Relaxed structures from a DFT study of a C vacancy near the interface of Al2O3 on 4H-SiC(0001)

They can include metastable forms and reference structures, such as a clean host or a free molecule. Learned potentials proposed many of the starting structures, and made any amorphous part.

A periodic cell (Al50C74H4O81Si75, charge +3, net moment 1 μB), relaxed in HSE06:
284
Lattice="11.0974 0 0 -0.4268 11.0892 0 0.2194 0.2714 24.2736" pbc="T T T"
C 8.168 0.797 0.133
C 10.316 3.083 0.243
C 7.305 3.746 0.226
C 4.274 4.437 0.19
C 6.475 6.655 0.242
C 0.432 8.206 0.218
C 5.576 9.626 0.196
C 0.051 0.091 0.291
C 5.166 1.521 0.326
C 3.425 7.513 0.3
C 8.672 8.913 0.262
C 2.583 10.477 0.287
C 2.205 2.336 0.378
C 1.282 5.235 0.38
C 9.453 5.979 0.438
Si 6.475 0.267 0.807
Si 8.597 2.522 0.8
Si 4.731 6.19 0.78
Si 6.886 8.402 0.797
Si 0.451 1.842 0.888
Si 5.599 3.272 0.853
Si 7.723 5.45 0.911
Si 1.697 7.014 0.875
Si 3.914 9.211 0.915
Si 0.867 9.901 0.886
Si 8.994 10.685 0.855
Si 3.483 1.076 0.99
Si 2.628 4.056 1.006
Si 9.906 7.701 0.993
Si 10.698 4.743 1.065
C 6.462 0.31 2.729
C 8.592 2.533 2.734
C 4.73 6.234 2.719
C 6.901 8.449 2.719
C 3.467 1.072 2.836
C 0.485 1.816 2.785
C 5.597 3.281 2.76
C 7.727 5.481 2.799
C 1.744 6.978 2.784
C 3.885 9.217 2.789
C 0.908 9.937 2.781
C 9.017 10.68 2.757
C 2.611 4.037 2.856
C 10.711 4.753 2.897
C 9.875 7.717 2.851
Si 1.75 0.573 3.408
Si 9.862 1.317 3.386
Si 6.886 2.041 3.363
Si 3.908 2.805 3.432
Si 8.989 4.246 3.431
Si 6.013 5.007 3.386
Si 3.041 5.771 3.412
Si 8.153 7.215 3.401
Si 5.181 7.959 3.351
Si 2.182 8.704 3.401
Si 10.292 9.455 3.404
Si 7.309 10.175 3.366
Si 4.339 10.927 3.406
Si 0.906 3.525 3.456
Si 0.054 6.49 3.455
C 1.756 0.581 5.306
C 9.865 1.326 5.293
C 6.878 2.054 5.279
C 3.899 2.805 5.323
C 0.91 3.535 5.338
C 9.004 4.267 5.325
C 6.018 5.017 5.291
C 3.041 5.765 5.315
C 0.053 6.494 5.34
C 8.152 7.231 5.304
C 5.174 7.968 5.267
C 2.185 8.709 5.303
C 10.293 9.462 5.3
C 7.302 10.184 5.272
C 4.323 10.933 5.298
Si 6.456 0.331 5.898
Si 3.468 1.077 5.908
Si 0.475 1.812 5.916
Si 8.574 2.546 5.917
Si 5.611 3.295 5.913
Si 2.618 4.037 5.93
Si 10.716 4.763 5.931
Si 7.724 5.506 5.915
Si 4.753 6.25 5.909
Si 1.762 6.987 5.915
Si 9.86 7.734 5.894
Si 6.871 8.467 5.897
Si 3.903 9.206 5.892
Si 0.906 9.946 5.888
Si 9.001 10.691 5.889
C 6.445 0.334 7.794
C 3.464 1.087 7.803
C 0.482 1.818 7.809
C 8.572 2.556 7.818
C 5.612 3.307 7.814
C 2.616 4.044 7.831
C 10.72 4.772 7.83
C 7.737 5.522 7.811
C 4.752 6.254 7.807
C 1.759 6.99 7.839
C 9.865 7.744 7.808
C 6.868 8.472 7.796
C 3.897 9.214 7.796
C 0.908 9.946 7.805
C 8.998 10.695 7.783
Si 0.473 8.226 8.294
Si 11.131 0.095 8.373
Si 8.136 0.829 8.42
Si 5.18 1.579 8.412
Si 2.191 2.319 8.434
Si 10.282 3.038 8.424
Si 4.33 4.53 8.441
Si 1.327 5.254 8.45
Si 9.439 6.014 8.421
Si 6.458 6.748 8.436
Si 3.488 7.495 8.407
Si 8.564 8.978 8.396
Si 5.602 9.706 8.439
Si 2.627 10.454 8.396
Si 7.311 3.811 8.454
O 0.505 8.252 10.191
C 8.119 0.821 10.322
C 5.175 1.587 10.289
C 10.277 3.032 10.311
C 9.473 6.054 10.306
C 6.459 6.752 10.328
C 3.467 7.51 10.295
C 8.569 8.989 10.28
C 2.614 10.454 10.312
C 10.699 11.162 10.259
C 2.192 2.334 10.356
C 7.326 3.837 10.391
C 4.329 4.529 10.356
C 1.319 5.285 10.386
C 5.589 9.704 10.361
Si 0.907 10.015 10.843
Si 3.489 1.113 10.935
Si 0.474 1.812 10.89
Si 8.565 2.536 10.891
Si 5.621 3.294 10.943
Si 4.763 6.263 10.932
Si 1.832 6.972 10.908
Si 3.891 9.216 10.94
Si 8.981 10.701 10.886
Si 6.407 0.344 10.972
Si 2.634 4.052 10.974
Si 10.682 4.762 10.962
Si 7.762 5.586 11.029
Si 9.703 7.742 10.964
Si 6.854 8.461 10.993
H 0.491 1.693 12.362
H 4.705 6.289 12.42
O 1.687 7.314 12.439
O 10.534 4.684 12.535
O 9.849 8.005 12.533
O 9.096 10.744 12.523
O 6.219 0.421 12.609
O 3.605 1.152 12.599
O 8.47 2.42 12.552
O 5.604 3.156 12.623
O 7.962 5.796 12.645
O 6.933 8.345 12.59
O 3.749 9.299 12.591
O 2.794 4.025 12.669
Al 4.024 2.775 13.548
Al 7.98 7.375 13.621
Al 2.307 8.479 13.647
Al 4.327 10.924 13.595
Al 6.941 2.288 13.695
Al 9.375 4.057 13.701
Al 10.015 9.485 13.688
Al 9.545 1.061 13.766
O 10.343 2.599 14.147
Al 2.626 5.144 14.148
O 0.685 9.173 14.152
O 7.722 3.738 14.549
O 10.35 11.103 14.505
O 7.955 1.006 14.6
O 5.032 1.678 14.593
O 2.886 6.905 14.626
O 8.707 8.772 14.637
O 2.884 10.088 14.638
O 3.981 4.183 14.815
O 1.969 1.507 14.876
Al 1.032 10.875 14.863
O 1.251 4.42 15.034
O 9.731 5.199 15.048
Al 0.694 2.663 15.119
O 5.292 10.333 15.15
O 7.54 6.758 15.271
Al 7.912 5.074 15.75
Al 6.731 11.155 15.818
Al 0.093 5.436 15.981
Al 3.939 9.549 16.086
Al 4.748 1.334 16.298
Al 8.131 8.327 16.283
O 0.901 6.93 16.392
Al 2.828 7.109 16.423
Al 4.464 4.322 16.51
O 0.569 10.512 16.632
O 10.961 2.321 16.684
O 6.248 4.318 16.781
O 4.532 7.91 16.793
O 2.314 8.808 16.822
O 6.418 1.373 16.876
Al 0.372 8.565 16.89
O 7.412 9.984 16.928
O 3.554 11.032 17.036
O 4.054 2.711 17.189
O 3.202 5.484 17.228
O 9.696 8.419 17.186
O 8.891 5.023 17.323
Al 0.24 0.851 17.581
O 0.346 4.716 17.642
O 7.285 7.401 17.734
Al 6.871 2.896 17.752
Al 10.053 3.53 17.796
Al 2.006 10.415 17.81
O 8.551 2.582 18.111
Al 5.615 7.721 18.219
O 1.883 1.016 18.308
Al 8.624 6.417 18.394
Al 1.885 5.099 18.46
Al 3.268 2.06 18.639
O 9.684 11.161 18.587
O 0.562 8.951 18.677
Al 7.114 10.263 18.713
O 5.526 9.432 18.865
Al 9.869 9.039 19.077
O 2.356 3.497 19.225
O 10.645 2.583 19.262
O 2.706 9.913 19.311
Al 9.157 1.409 19.425
O 6.147 3.422 19.378
O 9.798 7.193 19.44
O 7.372 0.772 19.541
O 4.592 1.135 19.504
O 5.337 6.417 19.522
O 1.71 6.393 19.681
O 8.158 9.254 19.656
Al 4.302 10.411 19.691
O 8.115 5.463 19.79
Al 1.79 8.382 19.884
Al 6.457 5.08 19.979
Al 0.989 2.822 20.18
Al 5.896 2.023 20.493
O 3.361 8.093 20.665
O 1.53 1.334 21.036
Al 9.427 6.263 20.955
O 10.191 9.659 20.96
Al 4.428 6.865 21.091
O 9.618 1.117 21.214
O 0.673 4.176 21.221
O 4.501 10.292 21.446
Al 1.515 5.796 21.452
O 1.362 9.118 21.537
Al 8.497 9.162 21.457
Al 10.731 11.312 21.507
O 4.412 2.535 21.617
O 3.419 5.447 21.618
O -0.057 6.842 21.732
O 8.287 7.372 21.748
O 7.204 2.321 21.797
O 6.429 5.124 21.805
O 5.733 7.855 21.861
O 9.246 4.685 22.034
O 7.254 10.345 21.991
Al 3.02 9.321 22.083
Al 2.977 1.429 22.154
Al 8.255 0.926 22.397
Al 7.656 3.94 22.535
Al -0.004 8.51 22.545
Al 5.739 9.573 22.51
Al 3.946 4.051 22.638
Al 6.881 6.764 22.592
Al 10.836 4.22 22.767
O 9.364 9.151 23.14
O 2.77 10.957 23.064
O 0.404 0.365 23.152
O 2.606 2.813 23.195
O 1.223 5.267 23.244
O 3.543 8.052 23.164
H 5.36 1.788 23.506
H 9.721 6.297 23.623

A periodic cell (Al50C74H4O81Si75, charge +3, net moment 1 μB), relaxed in HSE06:
284
Lattice="11.0974 0 0 -0.4268 11.0892 0 0.2194 0.2714 24.2736" pbc="T T T"
C 8.172 0.79 0.13
C 10.317 3.072 0.235
C 7.307 3.735 0.226
C 4.275 4.427 0.186
C 6.478 6.646 0.241
C 0.433 8.193 0.223
C 5.582 9.618 0.196
C 0.051 0.081 0.287
C 5.171 1.508 0.32
C 3.425 7.5 0.278
C 8.675 8.902 0.264
C 2.581 10.468 0.284
C 2.207 2.326 0.373
C 1.284 5.224 0.377
C 9.456 5.966 0.437
Si 6.481 0.257 0.811
Si 8.601 2.512 0.802
Si 4.735 6.178 0.776
Si 6.889 8.391 0.799
Si 0.453 1.831 0.884
Si 5.602 3.259 0.852
Si 7.726 5.436 0.91
Si 1.702 7 0.875
Si 3.917 9.197 0.906
Si 0.868 9.89 0.888
Si 8.997 10.674 0.857
Si 3.488 1.064 0.984
Si 2.63 4.042 1.006
Si 9.908 7.686 1
Si 10.702 4.728 1.066
C 6.473 0.289 2.731
C 8.602 2.513 2.734
C 4.739 6.216 2.712
C 6.908 8.431 2.717
C 3.479 1.052 2.828
C 0.492 1.796 2.778
C 5.605 3.261 2.759
C 7.734 5.46 2.795
C 1.755 6.957 2.779
C 3.893 9.195 2.779
C 0.917 9.918 2.778
C 9.025 10.661 2.756
C 2.619 4.013 2.854
C 10.721 4.731 2.895
C 9.883 7.696 2.851
Si 1.762 0.557 3.402
Si 9.874 1.294 3.389
Si 6.896 2.021 3.363
Si 3.917 2.781 3.433
Si 8.999 4.226 3.431
Si 6.022 4.988 3.387
Si 3.054 5.747 3.409
Si 8.158 7.193 3.397
Si 5.19 7.939 3.353
Si 2.193 8.682 3.4
Si 10.302 9.435 3.406
Si 7.322 10.154 3.372
Si 4.348 10.903 3.405
Si 0.914 3.5 3.461
Si 0.066 6.467 3.454
C 1.775 0.562 5.288
C 9.883 1.294 5.298
C 6.895 2.026 5.276
C 3.915 2.771 5.324
C 0.923 3.5 5.346
C 9.019 4.241 5.322
C 6.032 4.991 5.294
C 3.062 5.729 5.303
C 0.071 6.462 5.333
C 8.159 7.201 5.287
C 5.189 7.942 5.272
C 2.205 8.681 5.298
C 10.311 9.433 5.296
C 7.326 10.156 5.281
C 4.339 10.9 5.299
Si 6.474 0.3 5.894
Si 3.483 1.041 5.912
Si 0.494 1.772 5.929
Si 8.594 2.519 5.912
Si 5.627 3.265 5.91
Si 2.634 4.005 5.93
Si 10.732 4.735 5.935
Si 7.742 5.48 5.914
Si 4.764 6.225 5.914
Si 1.784 6.953 5.911
Si 9.87 7.699 5.881
Si 6.892 8.436 5.902
Si 3.914 9.174 5.905
Si 0.928 9.926 5.879
Si 9.031 10.657 5.905
C 6.472 0.298 7.789
C 3.488 1.039 7.812
C 0.504 1.763 7.834
C 8.6 2.522 7.809
C 5.635 3.271 7.81
C 2.636 4.001 7.832
C 10.74 4.735 7.835
C 7.759 5.488 7.813
C 4.766 6.226 7.82
C 1.799 6.934 7.808
C 9.858 7.693 7.764
C 6.896 8.437 7.807
C 3.915 9.177 7.82
C 0.948 9.943 7.761
C 9.041 10.651 7.812
Si 0.494 8.2 8.177
Si 8.17 0.795 8.397
Si 5.202 1.541 8.402
Si 2.216 2.271 8.435
Si 10.312 2.996 8.422
Si 7.338 3.775 8.442
Si 4.351 4.496 8.43
Si 1.351 5.224 8.445
Si 9.465 5.988 8.43
Si 6.48 6.711 8.437
Si 3.486 7.457 8.436
Si 8.606 8.921 8.413
Si 5.629 9.67 8.433
Si 2.632 10.407 8.428
Si -0.334 11.113 8.43
C 8.162 0.792 10.29
C 5.201 1.544 10.284
C 10.314 2.962 10.312
C 4.353 4.488 10.339
C 9.506 6.01 10.331
C 6.481 6.709 10.329
C 8.644 8.916 10.316
C 2.224 2.269 10.36
C 7.359 3.794 10.378
C 1.339 5.215 10.378
C 3.454 7.473 10.362
C 5.645 9.672 10.361
C 2.621 10.378 10.364
C -0.315 11.034 10.367
O 0.507 8.076 10.832
Si 9.007 10.658 10.845
Si 6.465 0.326 10.931
Si 3.514 1.052 10.936
Si 0.515 1.736 10.904
Si 8.601 2.5 10.877
Si 5.649 3.263 10.914
Si 2.658 3.992 10.945
Si 4.785 6.216 10.936
Si 3.952 9.191 10.94
Si 10.707 4.695 10.953
Si 7.793 5.543 11.024
Si 1.823 6.86 11.018
Si 9.841 7.686 11.028
Si 6.905 8.411 10.987
Si 0.982 9.867 11.094
H 0.52 1.683 12.383
H 4.759 6.21 12.429
O 10.557 4.638 12.533
O 8.959 10.763 12.504
O 6.328 0.469 12.586
O 3.67 1.118 12.613
O 8.514 2.397 12.554
O 5.643 3.168 12.597
O 2.817 3.996 12.631
O 6.929 8.3 12.59
O 3.901 9.328 12.628
O 7.963 5.722 12.653
O 1.992 6.832 12.651
O 9.72 7.928 12.667
O 1.091 9.571 12.715
Al 4.061 2.896 13.532
Al 2.497 8.469 13.51
Al 4.441 11.013 13.488
Al 7.973 7.317 13.609
Al 9.696 9.511 13.562
Al 9.567 1.063 13.741
Al 6.96 2.28 13.676
Al 9.377 4.027 13.684
Al 2.617 5.377 13.949
O 10.388 2.559 14.154
O 10.479 10.913 14.344
O 7.99 0.973 14.616
O 5.068 1.77 14.571
O 7.741 3.7 14.556
O 3.968 4.334 14.742
O 3.012 7.079 14.707
O 8.561 8.847 14.672
O 2.585 9.894 14.708
Al 1.103 11.015 14.847
O 1.998 1.609 14.877
O 1.287 4.553 14.945
O 9.737 5.151 15.047
Al 0.746 2.804 15.095
O 5.158 10.401 15.101
O 7.574 6.74 15.277
Al 7.912 5.053 15.747
Al 6.674 11.164 15.807
Al 0.111 5.508 15.917
Al 3.844 9.56 16.085
O 0.834 7.066 16.242
Al 4.716 1.386 16.262
Al 8.073 8.342 16.313
Al 4.437 4.39 16.444
Al 2.836 7.17 16.462
O 0.559 10.547 16.592
O 10.995 2.4 16.651
O 6.23 4.335 16.744
O 4.531 7.989 16.82
O 6.379 1.387 16.863
O 7.32 9.995 16.933
Al 0.333 8.599 16.988
O 2.29 8.809 17.01
O 3.468 11.084 16.961
O 4.018 2.771 17.139
O 3.182 5.543 17.235
O 9.651 8.476 17.205
O 8.877 5.061 17.325
Al 0.22 0.928 17.574
O 0.357 4.806 17.59
Al 6.85 2.92 17.734
O 7.246 7.423 17.745
Al 10.05 3.597 17.756
Al 1.974 10.474 17.836
O 8.544 2.622 18.066
O 1.86 1.079 18.288
Al 5.585 7.772 18.257
Al 8.588 6.439 18.403
Al 1.882 5.138 18.466
Al 3.263 2.114 18.613
O 9.654 11.221 18.551
O 0.507 9.01 18.73
Al 7.071 10.312 18.723
O 5.488 9.483 18.896
Al 9.82 9.074 19.106
O 10.643 2.633 19.217
O 2.342 3.536 19.217
Al 9.141 1.465 19.401
O 6.127 3.455 19.36
O 9.764 7.221 19.441
O 2.638 10.03 19.372
O 7.353 0.833 19.526
O 4.582 1.171 19.469
O 5.315 6.454 19.543
O 1.694 6.437 19.686
O 8.116 9.296 19.66
Al 4.263 10.446 19.728
O 8.089 5.478 19.792
Al 1.779 8.427 19.891
Al 6.427 5.108 19.986
Al 0.976 2.847 20.169
Al 5.887 2.052 20.478
O 3.384 8.166 20.617
O 10.163 9.702 20.946
O 1.508 1.359 21.029
Al 9.404 6.276 20.958
Al 4.399 6.913 21.121
O 9.607 1.17 21.192
O 0.652 4.197 21.209
Al 11.133 0.256 21.503
Al 1.491 5.815 21.458
Al 8.484 9.183 21.468
O 4.494 10.34 21.474
O 4.395 2.553 21.599
O 3.398 5.477 21.618
O 1.348 9.09 21.553
O 11.013 6.845 21.736
O 8.265 7.392 21.737
O 7.189 2.343 21.789
O 6.412 5.142 21.81
O 5.727 7.889 21.869
O 9.23 4.697 22.03
O 7.253 10.379 21.987
Al 2.963 1.442 22.147
Al 3.005 9.343 22.092
Al 8.253 0.958 22.393
Al 7.64 3.956 22.538
Al 5.744 9.606 22.514
Al 3.933 4.067 22.633
Al 6.868 6.782 22.594
Al -0.012 8.5 22.571
Al 10.82 4.227 22.766
O 0.378 0.353 23.146
O 3.524 8.028 23.132
O 9.362 9.14 23.137
O 2.736 10.965 23.058
O 2.598 2.821 23.189
O 1.213 5.269 23.24
H 5.369 1.776 23.5
H 9.724 6.287 23.623

A periodic cell (Al50C74H4O81Si75, charge +2), relaxed in HSE06:
284
Lattice="11.0974 0 0 -0.4268 11.0892 0 0.2194 0.2714 24.2736" pbc="T T T"
C 8.17 0.795 0.132
C 10.319 3.083 0.241
C 7.308 3.746 0.224
C 4.276 4.438 0.191
C 6.479 6.656 0.236
C 0.434 8.209 0.211
C 5.579 9.626 0.193
C 0.053 0.091 0.296
C 5.167 1.521 0.331
C 3.427 7.516 0.304
C 8.673 8.913 0.257
C 2.586 10.478 0.289
C 2.208 2.337 0.384
C 1.285 5.237 0.377
C 9.455 5.98 0.436
Si 6.477 0.266 0.811
Si 8.6 2.521 0.801
Si 4.734 6.192 0.781
Si 6.889 8.403 0.798
Si 0.453 1.841 0.893
Si 5.601 3.273 0.856
Si 7.726 5.45 0.911
Si 1.697 7.017 0.876
Si 3.916 9.213 0.92
Si 0.87 9.901 0.89
Si 8.996 10.682 0.859
Si 3.484 1.075 0.997
Si 2.629 4.059 1.009
Si 9.909 7.703 0.99
Si 10.7 4.744 1.064
C 6.462 0.308 2.733
C 8.592 2.532 2.734
C 4.73 6.235 2.72
C 6.9 8.449 2.722
C 3.465 1.071 2.842
C 0.485 1.814 2.79
C 5.596 3.281 2.763
C 7.726 5.481 2.799
C 1.743 6.979 2.786
C 9.875 7.718 2.849
C 3.885 9.218 2.794
C 0.908 9.935 2.785
C 9.017 10.679 2.761
C 2.611 4.038 2.858
C 10.711 4.753 2.896
Si 1.749 0.569 3.421
Si 9.862 1.316 3.393
Si 6.885 2.041 3.367
Si 3.906 2.804 3.439
Si 8.989 4.246 3.434
Si 6.012 5.009 3.391
Si 3.04 5.773 3.417
Si 8.153 7.216 3.405
Si 5.179 7.961 3.36
Si 2.18 8.704 3.412
Si 10.293 9.454 3.414
Si 7.31 10.175 3.375
Si 4.338 10.926 3.417
Si 0.905 3.524 3.462
Si 0.054 6.491 3.459
C 1.752 0.574 5.318
C 9.864 1.325 5.298
C 6.875 2.054 5.281
C 3.894 2.803 5.327
C 0.907 3.533 5.342
C 9.001 4.267 5.325
C 6.013 5.019 5.294
C 3.037 5.766 5.319
C 0.05 6.493 5.341
C 8.149 7.231 5.306
C 5.169 7.971 5.276
C 2.182 8.709 5.313
C 10.292 9.459 5.308
C 7.304 10.185 5.28
C 4.32 10.933 5.306
Si 6.454 0.33 5.907
Si 3.463 1.074 5.923
Si 0.474 1.808 5.93
Si 8.572 2.546 5.922
Si 5.606 3.295 5.918
Si 2.615 4.038 5.938
Si 10.714 4.763 5.938
Si 7.72 5.507 5.92
Si 4.747 6.254 5.919
Si 1.756 6.987 5.932
Si 9.857 7.732 5.907
Si 6.869 8.468 5.909
Si 3.895 9.208 5.914
Si 0.901 9.938 5.921
Si 9.005 10.691 5.907
C 6.443 0.334 7.798
C 3.457 1.083 7.813
C 0.481 1.814 7.817
C 8.567 2.555 7.818
C 5.606 3.308 7.814
C 2.613 4.046 7.834
C 10.716 4.77 7.831
C 7.728 5.52 7.812
C 4.742 6.26 7.816
C 1.749 6.988 7.846
C 9.857 7.737 7.809
C 6.864 8.475 7.803
C 3.884 9.221 7.817
C 0.899 9.929 7.837
C 9.006 10.697 7.798
Si 8.137 0.826 8.426
Si 5.175 1.578 8.415
Si 2.189 2.321 8.441
Si 10.279 3.035 8.423
Si 4.325 4.534 8.447
Si 9.43 6.009 8.431
Si 6.452 6.75 8.444
Si 3.471 7.5 8.428
Si 0.457 8.208 8.357
Si 8.566 8.977 8.409
Si 2.601 10.456 8.45
Si 10.72 11.178 8.423
Si 7.306 3.81 8.457
Si 1.323 5.253 8.463
Si 5.593 9.706 8.451
O 0.41 8.046 10.197
C 8.119 0.818 10.322
C 5.182 1.598 10.289
C 10.264 3.039 10.305
C 9.453 6.043 10.312
C 6.448 6.755 10.331
C 3.427 7.519 10.316
C 8.594 8.982 10.285
C 10.723 11.178 10.295
C 2.196 2.345 10.359
C 7.32 3.838 10.389
C 4.324 4.538 10.358
C 1.314 5.274 10.397
C 5.585 9.703 10.369
C 2.591 10.478 10.351
Si 3.5 1.128 10.931
Si 0.467 1.837 10.887
Si 8.557 2.535 10.888
Si 5.619 3.305 10.942
Si 4.743 6.278 10.938
Si 1.761 6.989 10.912
Si 9.792 7.742 10.929
Si 8.998 10.702 10.889
Si 6.41 0.344 10.97
Si 2.629 4.059 10.976
Si 10.669 4.761 10.959
Si 7.759 5.588 11.028
Si 6.87 8.464 10.99
Si 3.869 9.229 10.957
Si 0.943 10.236 11.251
H 0.496 1.75 12.363
H 4.695 6.291 12.427
O 10.53 4.665 12.534
O 1.64 7.296 12.467
O 9.857 7.977 12.531
O 9.047 10.725 12.526
O 6.214 0.43 12.61
O 3.618 1.171 12.602
O 8.467 2.421 12.552
O 5.605 3.169 12.619
O 7.958 5.782 12.647
O 6.933 8.339 12.586
O 3.763 9.292 12.612
O 2.797 4.033 12.671
Al 4.299 10.912 13.549
Al 4.026 2.792 13.552
Al 8.014 7.382 13.586
Al 9.553 1.035 13.739
Al 6.928 2.275 13.696
Al 9.371 4.033 13.693
Al 2.209 8.466 13.681
Al 10.058 9.445 13.673
Al 2.628 5.162 14.138
O 10.34 2.575 14.151
O 10.448 11.089 14.381
O 7.965 0.986 14.598
O 5.061 1.718 14.596
O 7.723 3.724 14.555
O 2.883 6.913 14.634
O 8.697 8.803 14.608
O 0.579 8.94 14.579
O 2.786 10.122 14.582
O 3.984 4.203 14.814
O 2.005 1.566 14.876
Al 1.07 10.933 14.872
O 1.257 4.429 15.027
O 9.746 5.172 15.049
Al 0.699 2.685 15.107
O 5.226 10.349 15.135
O 7.58 6.761 15.252
Al 7.931 5.072 15.732
Al 6.703 11.141 15.792
Al 0.104 5.428 15.988
Al 3.882 9.564 16.076
Al 8.145 8.328 16.247
Al 4.733 1.327 16.284
O 0.934 6.888 16.446
Al 2.824 7.103 16.434
Al 4.466 4.318 16.507
Al 0.376 8.615 16.544
O 0.568 10.604 16.615
O 10.965 2.331 16.672
O 6.248 4.312 16.782
O 4.519 7.927 16.808
O 2.307 8.824 16.75
O 6.407 1.353 16.875
O 7.396 9.973 16.897
O 3.497 11.046 17.021
O 9.729 8.442 17.11
O 4.055 2.707 17.186
O 3.219 5.478 17.237
O 8.893 5.018 17.315
Al 0.247 0.886 17.603
O 0.345 4.695 17.648
Al 6.867 2.884 17.74
O 7.3 7.403 17.714
Al 10.051 3.526 17.785
Al 1.933 10.365 17.841
O 8.549 2.582 18.111
Al 5.629 7.729 18.203
O 1.871 1.004 18.371
Al 1.885 5.099 18.446
Al 8.636 6.416 18.374
Al 3.27 2.043 18.629
O 0.605 9.015 18.606
O 9.67 11.168 18.56
Al 7.141 10.262 18.688
O 5.557 9.43 18.869
Al 9.915 9.032 18.974
O 10.655 2.565 19.248
O 2.365 3.493 19.217
O 2.755 9.878 19.288
Al 9.158 1.403 19.419
O 6.158 3.422 19.378
O 9.825 7.197 19.4
O 7.381 0.764 19.533
O 4.604 1.135 19.503
O 5.355 6.42 19.513
O 8.204 9.253 19.612
O 1.706 6.388 19.671
Al 4.329 10.415 19.678
O 8.133 5.471 19.778
Al 1.785 8.384 19.856
Al 6.475 5.082 19.968
Al 1.001 2.817 20.169
Al 5.898 2.028 20.494
O 3.339 8.062 20.679
Al 9.444 6.276 20.931
O 10.209 9.663 20.962
O 1.531 1.34 21.053
Al 4.437 6.855 21.077
O 9.623 1.115 21.211
O 0.68 4.173 21.213
Al 1.523 5.8 21.439
Al 8.516 9.167 21.418
O 4.505 10.279 21.437
O 1.368 9.137 21.519
Al 10.739 11.312 21.509
O 4.417 2.531 21.622
O 3.429 5.437 21.611
O -0.049 6.851 21.717
O 8.294 7.379 21.72
O 7.211 2.319 21.795
O 6.447 5.127 21.796
O 5.734 7.849 21.856
O 9.255 4.691 22.027
O 7.26 10.337 21.971
Al 3.024 9.311 22.072
Al 2.98 1.426 22.161
Al 8.26 0.918 22.393
Al 7.667 3.942 22.532
Al -0.003 8.53 22.526
Al 5.745 9.567 22.504
Al 3.947 4.048 22.641
Al 6.895 6.769 22.582
Al 10.844 4.22 22.76
O 9.359 9.148 23.133
O 2.779 10.955 23.065
O 0.403 0.36 23.158
O 2.61 2.812 23.201
O 1.227 5.272 23.238
O 3.549 8.058 23.17
H 5.359 1.786 23.511
H 9.724 6.298 23.621
